DFT results

When NaSbTe2(11-20) surface (space group No. 166) (thickness t = 10.9 Å) is calculated with PBE+D3(BJ), the E_vac − E_VBM is 4.5 eV.

When GaInSc2O6(10-10) surface (space group No. 164) (thickness t = 5.8 Å) is calculated with PBE, the E_vac − E_VBM is 5.8 eV.